Computed values

Zn2Cd6SSe7 (P3m1) by r2SCAN → a-axis length 4.222 Å, unit-cell edge length c 27.83 Å
AlGa2Sc2N5 (R3m), Ti dopant on a Sc site (Ti_Sc) (site 2 of 2), 1 in 8 by r2SCAN → a-axis length 3.044 Å, unit-cell edge length c 36.88 Å, mean distance between the dopant and its 6 nearest neighbours 2.138 Å, relative change in volume per atom -0.911 %
HfRb4Te4 (I-42m), P dopant on a Te site (P_Te), 1 in 16 by HSE06 → a-axis length 7.526 Å, unit-cell edge length c 14.72 Å, average distance from the dopant site to its nearest neighbor 2.462 Å, relative change in volume per atom -0.857 %
Sn4Pb4S4TeSe3 (Cm) by r2SCAN → a-axis length 27.85 Å, lattice parameter b 4.267 Å, unit-cell edge length c 7.595 Å, conventional-cell β 94.60 °
ordered CdS0.5Se0.5 (I-42d) by HSE06 → a-axis length 6.016 Å, unit-cell edge length c 12.01 Å, ρ_calc 5.130 g/cm3, average nearest-neighbour interatomic distance 2.580 Å, smallest interatomic separation 2.555 Å
gamma-Ti3O5, Cr dopant on a Ti site (Cr_Ti) (site 2 of 2), 1 in 12 by r2SCAN → a-axis length 10.15 Å, lattice parameter b 5.035 Å, unit-cell edge length c 7.165 Å, mean distance between the dopant and its 6 nearest neighbours 1.998 Å, relative change in volume per atom 0.304 %
Ru3Ge7 (Im-3m) by r2SCAN → a-axis length 8.677 Å
AlGaNbTi (Pmmm), Zr dopant on a Ti site (Zr_Ti), 1 in 8 by r2SCAN → a-axis length 3.932 Å, lattice parameter b 4.032 Å, unit-cell edge length c 4.090 Å, mean distance between the dopant and its 12 nearest neighbours 2.889 Å, relative change in volume per atom 1.303 %
NiCdRb2F6 (Fm-3m), Cu dopant on a Ni site (Cu_Ni), 1 in 4 by r2SCAN (remark: not the ground state) → a-axis length 8.468 Å, mean distance between the dopant and its 6 nearest neighbours 2.023 Å, relative change in volume per atom 0.176 %
Ga2PtRh2IrMn2 (P-4m2) by PBEsol → a-axis length 4.254 Å, unit-cell edge length c 6.037 Å, ρ_calc 12.80 g/cm3, average nearest-neighbour interatomic distance 2.593 Å, mean Ga–neighbor distance (14 nearest neighbors) 2.781 Å
PtPdSi2 (P21/m) by r2SCAN → a-axis length 5.579 Å, lattice parameter b 3.561 Å, unit-cell edge length c 6.024 Å
Ti5In3 (P63/mcm), Al substituting for In, 1 in 12 by r2SCAN → a-axis length 8.027 Å, unit-cell edge length c 5.428 Å, mean distance between the dopant and its 11 nearest neighbours 2.854 Å, relative change in volume per atom -0.916 %